InNb3O9 in Cc; DD-r2SCANH with spin-orbit coupling; computed band gap 4.36 eV